Computed values

HSE06 run on monoclinic ZrO2 (space group P21/c), Ti on Zr's site next to interstitial O, charge +1, spin 1/2, about C1 symmetry, nucleus: O with 2 Zr at 2.06 to 2.08 Å and 1 Ti at 2.10 Å, 3.2 Å from the atom with the most spin finished: smallest-magnitude principal value of the ¹⁷O hyperfine tensor = -1.24 MHz, intermediate-magnitude principal value of the ¹⁷O hyperfine tensor = -1.53 MHz, principal component of A(¹⁷O) with the largest absolute value = -10.0 MHz, core-polarisation term of the isotropic ¹⁷O HFCC = 2.27 MHz
TASK on r²SCAN geometries run on InAlP2 in the P-4m2 structure with 12.5% Zn occupancy of the In sublattice (1.4×10²¹ cm⁻³), ordered alloy, periodic array of neutral dopants, at the undoped r2SCAN lattice, no spin-orbit coupling (remark: not checked against measurements) finished: energy shift of the top of the valence band on doping, with the cores of the host atoms lined up = 0.132 eV, remaining spectral weight at the top of the valence band = 97 %, zinc character of the valence band edge = 4.1 %, doping-induced conduction band edge shift (aligned at the host cores) = 0.126 eV, Bloch character retained by the conduction band edge = 100 %, Zn contribution to the conduction band minimum = 2.7 %
DD-PBE0 on HSE06 geometries run on monoclinic HfO2 (space group No. 14), Sn-Sr pair (Sn_Hf–Sr_Hf), charge -1, spin 1/2, about C1 symmetry, nucleus: O with 1 Sn at 1.99 Å, 1 Hf at 2.08 Å, 1 O at 2.12 Å and 1 Sr at 2.44 Å, 2.12 Å from the atom with the most spin (remark: this charge is never the stable one) finished: isotropic hyperfine parameter a for ¹⁷O = -53.7 MHz, A_dip(¹⁷O) (A∥ = A_iso + 2A_dip) = -73.5 MHz, electric quadrupole interaction constant eQV_zz/h of O-17 = 6.71 MHz, site spin magnetisation (Voronoi-cell integration) = 0.448 electrons
rev-vdW-DF2 run on Zr in place of one Si atom 2.1 Å below the Sc-terminated ScSi(010) surface, axes c < a < b, Zr relaxes off the site (remark: this method missed its lab check on pure metals; a host atom moved far off its site; reference state: run without spin, though it may be magnetic) finished: energy change on moving the impurity to this site from an equivalent site 5.4 Å below the surface = -0.65 eV
HSE06 ΔSCF run on amorphous Al2O3 on an amorphous SiO2 substrate, Si atom (bonded to 3 O at 1.62 to 1.63 Å and 1 Si at 2.44 Å; 1.2 Å from the defect's centre; 5.6 Å into the amorphous SiO2 from the interface) at an O vacancy (charge 0; 4.8 Å into the amorphous SiO2 from the interface) in a stack (remark: atoms' shifts narrowly missed their lab check; one small model of the interface; the frozen core made Si's shifts 12% too large in test molecules) finished: Si 2p binding energy shift with respect to the same atom without the defect = -0.55 eV
r²SCAN+rVV10 run on shorted capacitor of polar (Pca21) Hf0.5Zr0.5O2 (001) on Ti-ended TiN(111) and under Ir(111), 8 cation planes thick, ordered alloy, rock-salt TiN and fcc Ir strained to fit the film, abrupt single-domain model, polarization counted from cubic fluorite, polarized toward the top interface, planes counted from the interface that the polarization points away from (remark: not checked against measurements; the top electrode is strained by up to 6.9%) finished: layer-averaged cation Bader charge (cation layer 7) = 2.67 e, layer-averaged cation Bader charge (cation layer 8) = 2.43 e
r²SCAN-D4/SMD//B3LYP-D4 run on oxidation of the Ge-Sn bond in the GeSn cluster model GeH2(OH)-SnH3 by aqueous peracetic acid, 3 further explicit waters, etchant at 1 mol/L, one-step oxidation (remark: this method missed its lab check; another saddle is lower in this method) finished: Gibbs free energy of activation ΔG‡ at 25 °C for the greatest climb from the reactants or any previously reached minimum = 87.7 kJ mol⁻¹, lg(k/s⁻¹) per bond from Eyring theory at 25 °C and c(etchant) = 1 mol/L = -2.6
r²SCAN run on zincblende GaP (space group No. 216), Si substitutional on Ga (Si_Ga), charge +1, Td symmetry, local vibrational mode: the only one, 3-fold degenerate finished: fraction of the mode's kinetic energy localized on the defect's Si atom = 0.55, fraction of the mode's kinetic energy on a P atom 2.29 Å from the defect's Si atom (largest fraction among 4 such atoms) = 0.10, fraction of the mode's kinetic energy on a P atom 2.29 Å from the defect's Si atom (2nd largest fraction among 4 such atoms) = 0.10, 3rd largest fractional contribution to the mode kinetic energy among the 4 P neighbors 2.29 Å away from the Si of the defect = 0.10, 4th largest fractional contribution to the mode kinetic energy among the 4 P neighbours 2.29 Å away from the Si of the defect = 0.10